Simulation summary

HSE06 hybrid DFT gives TlSe-type InTlSe2 a compression modulus of 25 GPa.